DFT results

Task: estimate the r2SCAN on r2SCAN+rVV10 geometries result for a surface N atom (bonded to 2 H and Si, and to B of the adsorbate; donating 2 H bonds to N; 0.1 Å above the adsorbate-free surface's top heavy atom) beside intact adsorbed BCl3 on β-Si3N4(10-10) with 4.5 NH2 and 4.5 NH per nm² (coverage 0.76 per nm²).
Answer: atoms-in-molecules (AIM) charge on N in the ground state -1.81 e and net Bader charge of the core-ionized nitrogen atom, core-hole charge included -1.57 e